DFT results

Crystal & System & Method & Remark & Result \\
\hline
aniline adsorbed on bare tetragonal W2N(001), of the β-Mo2N type & undissociated, 0.68 molecules/nm² & r2SCAN+rVV10 & the surface is metastable, as it has a lower form & shortest C-W bond length between adsorbate and surface 2.22 angstrom; largest change in d(C–C) from the free to the adsorbed molecule 0.129 angstrom; maximum change in C–N bond length upon adsorption -0.020 angstrom \\
aniline adsorbed on bare WC(0001), ending in W & undissociated, 1.14 molecules/nm² & vdW-DF2 & - & shortest C-W bond length between adsorbate and surface 2.35 angstrom \\